First-principles data

Compound & Case & Functional & Remark & Result \\
\hline
bare bixbyite In2O3(111) & surface O atom (bonded to 2 In, and to Ti of the adsorbate; 0.1 Å below the adsorbate-free surface's top heavy atom) beside reacted TiCl4 (split into Cl3Ti (on In and O) and Cl (on In)), coverage 0.56 per nm² & HSE06 ΔSCF on r2SCAN+rVV10 geometries & its lab check passed, but had no case like this; other products may be lower & binding energy E$_b$ of the oxygen 1s level with respect to the vacuum level of the surface without adsorbates (calibrated to one measured line) 535.55 eV; O 1s CLS relative to the substrate component 0.65 eV \\
hydroxylated α-Al$_2$O$_3$(0001) termination with 15.3 μ-OH/nm² & surface O atom (bonded to 2 Al, and to Al of the adsorbate; accepting an H bond from O; level with the adsorbate-free surface's top heavy atom) beside the adsorbed product of the step O-AlMe2* + O → O-AlMe(CH2)* + OH (earlier: AlMe3 monomer binds at O-H and loses Me as CH4), areal coverage of 0.73 per square nanometer & PBEsol ΔSCF on r2SCAN+rVV10 geometries & its lab check passed, but had no case like this; the product may have lower forms & binding energy E$_b$ of the oxygen 1s level with respect to the vacuum level of the surface without adsorbates (calibrated to one measured line) 534.20 eV; O 1s CLS relative to the substrate component -0.15 eV \\
α-cristobalite SiO2(101) with 2.4 OSiMe3 and 2.4 OH per nm² & O atom (in a molecule with no bond to the surface; bonded to C; accepting an H bond from O) of intact adsorbed CF3COOH, coverage 0.61 per nm² & PBEsol ΔSCF on r2SCAN+rVV10 geometries & its lab check passed, but had no case like this; one of several forms of this termination; at best metastable, as a reacted form is lower & binding energy E$_b$ of the oxygen 1s level with respect to the vacuum level of the surface without adsorbates (calibrated to one measured line) 537.94 eV; O 1s CLS relative to the substrate component 0.72 eV \\
hydroxylated w-ZnO(10$\bar{1}$0), 3.0 OH_t + 3.0 OH_b + 3.0 H$_2$O per nm² & surface O atom (bonded to H and Zn, and to Al of the adsorbate; donating an H bond to O; level with the adsorbate-free surface's top heavy atom) beside the adsorbed product of the step O-H* + AlMe3 → O-AlMe2* + CH4, areal coverage of 0.75 per square nanometer & HSE06 ΔSCF on r2SCAN+rVV10 geometries & its lab check passed, but had no case like this; the product may have lower forms & binding energy E$_b$ of the oxygen 1s level with respect to the vacuum level of the surface without adsorbates (calibrated to one measured line) 536.13 eV; O 1s CLS relative to the substrate component 1.18 eV \\
bare, unpassivated ($\bar{1}$11) surface of the monoclinic polymorph of ZrO$_2$ & surface O atom (bonded to 3 Zr, and to Al of the adsorbate; 0.5 Å below the adsorbate-free surface's top heavy atom) beside intact adsorbed AlMe2(OiPr), areal coverage of 0.75 per square nanometer & HSE06 ΔSCF on r2SCAN+rVV10 geometries & its lab check passed, but had no case like this & binding energy E$_b$ of the oxygen 1s level with respect to the vacuum level of the surface without adsorbates (calibrated to one measured line) 535.62 eV; O 1s CLS relative to the substrate component 0.45 eV \\
OH-terminated m-HfO$_2$(001) (7.6 bridging OH nm⁻²) & surface O atom (bonded to 2 Hf, and to Sn of the adsorbate; 0.1 Å below the adsorbate-free surface's top heavy atom) beside reacted Sn(NMe2)4 (turned into C8H25N4Sn (with H from the slab, on Hf and O)), areal coverage of 0.95 per square nanometer & HSE06 ΔSCF on r2SCAN+rVV10 geometries & its lab check passed, but had no case like this; other products may be lower & binding energy E$_b$ of the oxygen 1s level with respect to the vacuum level of the surface without adsorbates (calibrated to one measured line) 535.15 eV; O 1s CLS relative to the substrate component -0.16 eV \\
Si$_{0.5}$Ge$_{0.5}$(100)-(2×1) with the dangling bond of every dimer atom saturated by one Cl & O atom (bonded to O, and to Si of the surface; O-O 1.51 Å, O-surface Si 1.76 Å) of intact adsorbed O2, areal coverage of 0.82 per square nanometer & PBEsol ΔSCF on r2SCAN+rVV10 geometries & one random arrangement of the alloy; at best metastable, as a reacted form is lower; a bond of the surface opens; less sure, as electrons probably drifted into a level that the hole pulls down & binding energy E$_b$ of the oxygen 1s level with respect to the vacuum level of the surface without adsorbates (calibrated to one measured line) 536.90 eV \\
TiN(111)/orthorhombic Hf$_{0.5}$Zr$_{0.5}$O$_2$/TiN(111) stack & O atom (bonded to 2 Zr at 1.99 to 2.15 Å and 1 Ti at 2.09 Å; 3.0 Å from the defect's centre; 1.9 Å into the orthorhombic Hf0.5Zr0.5O2 from the electrode's outer plane that the polarization points towards) at interstitial H (1.8 Å into the orthorhombic Hf0.5Zr0.5O2 from the electrode's outer plane that the polarization points towards) in a stack & PBEsol ΔSCF on r2SCAN geometries & atoms' shifts narrowly missed their lab check; one small model of the interface; the stack's own moments are left out; the oxide's binding energies are probably too high & O 1s BE (vs. E$_F$, calibrated to one measured line) 530.75 eV \\
amorphous Ta2O5 with 4.7 OH per nm² & O atom (in C2H3O2; bonded to C; accepting an H bond from O) of reacted acetic acid (split into C2H3O2 (on Ta) and H (on O)), coverage 0.79 per nm² & PBEsol ΔSCF on r2SCAN+rVV10 geometries & its lab check passed, but had no case like this; one small patch, and a learned potential made the glass; the surface is metastable, as it has a lower form; other products may be lower & binding energy E$_b$ of the oxygen 1s level with respect to the vacuum level of the surface without adsorbates (calibrated to one measured line) 536.32 eV; O 1s CLS relative to the substrate component 0.98 eV \\
pristine tantalum (110) substrate & O atom (in C4O4W; bonded to C, and to 3 Ta of the surface; one of 3 alike) of the adsorbed product of the step W(CO)5* → W(CO)4* + CO* (earlier: W(CO)6 dissociates at its bond to CO), areal coverage of 0.81 per square nanometer & RPBE ΔSCF on r2SCAN+rVV10 geometries & its lab check passed, but had no case like this; the product may have lower forms & O 1s binding energy (referenced to the Fermi level, calibrated to one measured line) 532.10 eV \\
clean β-Ga$_2$O$_3$(010) slab & O atom (bonded to H and C, and to Ga of the surface; donating an H bond to O) of intact adsorbed iPrOH, areal coverage of 0.73 per square nanometer & HSE06 ΔSCF on r2SCAN+rVV10 geometries & its lab check passed, but had no case like this; the surface is metastable, as it has a lower form & binding energy E$_b$ of the oxygen 1s level with respect to the vacuum level of the surface without adsorbates (calibrated to one measured line) 538.63 eV; O 1s CLS relative to the substrate component 2.34 eV \\
amorphous Si$_2$N$_2$O slab with 1.7 NH$_2$/nm², 3.4 OH/nm² and 3.4 NH/nm² on its surface & surface O atom (bonded to Si, and to W of the adsorbate; 1.1 Å below the adsorbate-free surface's top heavy atom) beside intact adsorbed WF6, areal coverage of 0.85 per square nanometer & r2SCAN ΔSCF on r2SCAN+rVV10 geometries & its lab check passed, but had no case like this; one small patch, and a learned potential made the glass; the surface is metastable, as it has a lower form; a bond of the surface opens & binding energy E$_b$ of the oxygen 1s level with respect to the vacuum level of the surface without adsorbates (calibrated to one measured line) 536.60 eV; O 1s CLS relative to the substrate component 0.25 eV; O 1s XPS shift due to initial-state effects, measured from the substrate's own peak 0.58 eV; final-state contribution to the O 1s core-level shift relative to the substrate peak -0.33 eV \\
bare TiN(100) & O atom (in CO; bonded to C) of the adsorbed product of the step W(CO)6 → W(CO)5* + CO*, coverage 0.86 per nm² & RPBE ΔSCF on r2SCAN+rVV10 geometries & its lab check passed, but had no case like this; the program warned about the relaxation's electronic state; the product may have lower forms & O 1s binding energy (referenced to the Fermi level, calibrated to one measured line) 533.11 eV \\
pristine Cu$_2$O (111) facet & surface O atom (bonded to 3 Cu, and to Ga of the adsorbate; 0.3 Å below the adsorbate-free surface's top heavy atom) beside reacted GaMe3 (split into C2H6Ga (on O) and CH3O (with O from the slab, with no bond to the surface)), areal coverage of 0.81 per square nanometer & PBEsol ΔSCF on r2SCAN+rVV10 geometries & its lab check passed, but had no case like this; another termination may be more stable; the surface is metastable, as it has a lower form; includes a rearrangement of the slab; other products may be lower & binding energy E$_b$ of the oxygen 1s level with respect to the vacuum level of the surface without adsorbates (calibrated to one measured line) 536.00 eV; O 1s CLS relative to the substrate component -0.01 eV \\
hydroxylated anatase TiO2(001), with 4.7 terminal OH per nm² & surface O atom (bonded to Ti, and to Ti of the adsorbate; accepting an H bond from O; level with the adsorbate-free surface's top heavy atom) beside the adsorbed product of the step O-Ti(NMe2)3* + OH → O-Ti(NMe2)2(OH)* + NMe2 (earlier: Ti(NMe2)4 binds at O-H and loses NMe2 as HNMe2), coverage 0.78 per nm² & PBEsol ΔSCF on r2SCAN+rVV10 geometries & its lab check passed, but had no case like this; the real surface's full reconstruction is left out; the product may have lower forms & binding energy E$_b$ of the oxygen 1s level with respect to the vacuum level of the surface without adsorbates (calibrated to one measured line) 535.70 eV; O 1s CLS relative to the substrate component 0.02 eV \\
pristine GaAs (110) facet & O atom (bonded to C; one of 2 alike) of intact adsorbed CoCp(CO)2, areal coverage of 0.74 per square nanometer & r2SCAN ΔSCF on r2SCAN+rVV10 geometries & its lab check passed, but had no case like this; less sure, as electrons probably drifted into a level that the hole pulls down & binding energy E$_b$ of the oxygen 1s level with respect to the vacuum level of the surface without adsorbates (calibrated to one measured line) 538.68 eV \\
hydroxylated h-La$_2$O$_3$(0001) with 10.0 OH nm⁻² & surface O atom (bonded to 3 La, and to Ti of the adsorbate; 1.0 Å below the adsorbate-free surface's top heavy atom) beside the adsorbed product of the step O-H* + TiCl4 → O-TiCl3* + HCl, areal coverage of 0.83 per square nanometer & HSE06 ΔSCF on r2SCAN+rVV10 geometries & its lab check passed, but had no case like this; one of several forms of this termination; the surface is metastable, as it has a lower form; the product may have lower forms; a little less sure, as it converged slowly & binding energy E$_b$ of the oxygen 1s level with respect to the vacuum level of the surface without adsorbates (calibrated to one measured line) 533.54 eV \\
bare β-Si3N4(0001) & O atom (bonded to H and C; donating an H bond to N) of intact adsorbed HCOOH, coverage 0.67 per nm² & r2SCAN ΔSCF on r2SCAN+rVV10 geometries & its lab check passed, but had no case like this; the surface is metastable, as it has a lower form; at best metastable, as a reacted form is lower & binding energy E$_b$ of the oxygen 1s level with respect to the vacuum level of the surface without adsorbates (calibrated to one measured line) 537.98 eV \\
pristine platinum (111) substrate & O atom (in CO; bonded to C; one of 2 alike) of the adsorbed product of the step Co(C5H5)(CO)* → Co(C5H5)* + CO* (earlier: CoCp(CO)2 dissociates at its bond to CO), areal coverage of 0.94 per square nanometer & PBEsol ΔSCF on r2SCAN+rVV10 geometries & its lab check passed, but had no case like this; the program warned about the relaxation's electronic state; the product may have lower forms & O 1s binding energy (referenced to the Fermi level, calibrated to one measured line) 530.51 eV \\
bare NiSi (010) substrate (Pnma axes, b < a, c) & O atom (bonded to C and Ti, and to Ni of the surface) of intact adsorbed Ti(OiPr)4, areal coverage of 0.44 per square nanometer & PBEsol ΔSCF on r2SCAN+rVV10 geometries & its lab check passed, but had no case like this; the thin slab distorts; the surface is metastable, as it has a lower form; partly dissociated, with a bond stretched by over 18% & O 1s binding energy (referenced to the Fermi level, calibrated to one measured line) 531.55 eV \\
pristine copper (111) substrate & O atom (bonded to C and Si, and to Cu of the surface) of intact adsorbed SiPh(OMe)3, areal coverage of 0.67 per square nanometer & RPBE ΔSCF on r2SCAN+rVV10 geometries & its lab check passed, but had no case like this & O 1s binding energy (referenced to the Fermi level, calibrated to one measured line) 532.74 eV \\
hydroxylated SnO$_2$(110) surface of rutile carrying 4.7 terminal plus 4.7 bridging OH per nm² & O atom (in HO2; bonded to O, and to Sn of the surface; accepting an H bond from O) of the adsorbed product of the step OH* + H2O2 → OOH* + H2O, areal coverage of 0.78 per square nanometer & PBEsol ΔSCF on r2SCAN+rVV10 geometries & its lab check passed, but had no case like this; the product may have lower forms & binding energy E$_b$ of the oxygen 1s level with respect to the vacuum level of the surface without adsorbates (calibrated to one measured line) 537.32 eV; O 1s CLS relative to the substrate component 1.38 eV \\
bare Al(111) & O atom (in CO; bonded to C) of reacted CO2 (split into O (on Al) and CO (on Al)), coverage 0.91 per nm² & r2SCAN ΔSCF on r2SCAN+rVV10 geometries & its lab check passed, but had no case like this; other products may be lower & O 1s binding energy (referenced to the Fermi level, calibrated to one measured line) 532.65 eV \\
Ti$_3$AlC–monoclinic HfO$_2$–Ti$_3$AlC junction with all three layers (001)-oriented & O atom (bonded to 3 Hf at 2.01 to 2.12 Å; 2.9 Å from the defect's centre; 3.4 Å into the monoclinic HfO2(001) from the electrode's outer plane) at N on O's site (1.7 Å into the monoclinic HfO2(001) from the electrode's outer plane) in a stack & LAK ΔSCF on r2SCAN geometries & atoms' shifts narrowly missed their lab check; one small model of the interface; atoms move off their sites; the stack's own moments are left out; the oxide's binding energies are probably too high & O 1s BE (vs. E$_F$, calibrated to one measured line) 531.12 eV \\
sandwich of non-crystalline Al$_2$O$_3$ between tungsten (110) slabs enriched in oxygen by 6.2 atoms per nm² & O atom (bonded to 1 Al at 1.84 Å and 3 W at 2.10 to 2.21 Å; 3.3 Å from the defect's centre; 1.3 Å outside the electrode's outer plane) at an O vacancy (1.4 Å outside the electrode's outer plane) in a stack & r2SCAN ΔSCF & atoms' shifts narrowly missed their lab check; one small model of the interface; the stack has a lower, rebuilt form; the oxide's binding energies are probably too high & O 1s BE (vs. E$_F$, calibrated to one measured line) 531.45 eV \\
TiN(001)/monoclinic HfO$_2$(010)/TiN(001) capacitor with excess oxygen (7.5 atoms/nm²) & O atom (bonded to 1 Ti at 1.98 Å and 2 Hf at 2.12 Å; 2.4 Å from the defect's centre; 1.9 Å into the monoclinic HfO2(010) from the electrode's outer plane) at an O vacancy (4.1 Å into the monoclinic HfO2(010) from the electrode's outer plane) in a stack & LAK ΔSCF on r2SCAN geometries & atoms' shifts narrowly missed their lab check; one small model of the interface; includes a wider rearrangement of the stack; atoms move off their sites; the defect has rebonded away from its first site; a lower structure may be missing; the oxide's binding energies are probably too high & O 1s BE (vs. E$_F$, calibrated to one measured line) 530.48 eV \\
pristine cobalt (0001) substrate & O atom (bonded to H and C, and to Co of the surface) of intact adsorbed CF3COOH, areal coverage of 1.19 per square nanometer & PBEsol ΔSCF on r2SCAN+rVV10 geometries & its lab check passed, but had no case like this & O 1s binding energy (referenced to the Fermi level, calibrated to one measured line) 533.11 eV \\
sandwich of non-crystalline Al$_2$O$_3$ between molybdenum (110) slabs enriched in oxygen by 6.2 atoms per nm² & O atom (bonded to 3 Mo at 2.07 to 2.18 Å; 3.3 Å from the defect's centre; 1.3 Å outside the electrode's outer plane) at Ti on Al's site (2.3 Å into the amorphous Al2O3 from the electrode's outer plane) in a stack & r2SCAN ΔSCF & atoms' shifts narrowly missed their lab check; one small model of the interface; the stack has a lower, rebuilt form; includes a wider rearrangement of the stack; atoms move off their sites; the oxide's binding energies are probably too high & O 1s BE (vs. E$_F$, calibrated to one measured line) 530.38 eV \\
Mo(110), with half a layer of O in threefold hollows (2×1) & surface O atom (bonded to 3 Mo, and to W of the adsorbate; level with the adsorbate-free surface's top heavy atom; one of 2 alike) beside reacted WCl5 (split into Cl4W (on Mo and O) and Cl (on Mo)), coverage 0.89 per nm² & PBEsol ΔSCF on r2SCAN+rVV10 geometries & its lab check passed, but had no case like this; other products may be lower & O 1s binding energy (referenced to the Fermi level, calibrated to one measured line) 531.19 eV \\
AlN(0001) surface with 3/4 of the topmost Al atoms terminated by OH and the remaining 1/4 by H$_2$O & surface O atom (bonded to 2 H and Al; donating an H bond to Cl, donating an H bond to O; level with the adsorbate-free surface's top heavy atom) beside intact adsorbed BCl3, areal coverage of 1.00 per square nanometer & HSE06 ΔSCF on r2SCAN+rVV10 geometries & its lab check passed, but had no case like this; the slab has an unscreened polarization field; the surface is metastable, as it has a lower form; the slab's own field lowers the top's lines by roughly 0.55 eV against the substrate's; a bond of the surface opens & binding energy E$_b$ of the oxygen 1s level with respect to the vacuum level of the surface without adsorbates (calibrated to one measured line) 538.14 eV \\
O(2×2)/Ru(0001) surface with hcp-site O at 1/4 ML coverage & O atom (bonded to S, and to Ru of the surface) of intact adsorbed SO2, areal coverage of 0.99 per square nanometer & RPBE ΔSCF on r2SCAN+rVV10 geometries & - & O 1s binding energy (referenced to the Fermi level, calibrated to one measured line) 530.35 eV \\